DFT results

Task: estimate the DFT-r2SCAN result for a neutral vacancy on the yttrium sublattice (11-fold site) in Y6RuSb2 in P-62m, no. 189 (27-atom supercell, referenced to the pure elements).
Answer: defect formation energy 1.73 eV

Q: What does DFT (LDA) give for a (100)-oriented surface of CaRhSi in P4/nmm, no. 129 (thickness t = 6.1 Å)?
A: The work function is 3.71 eV.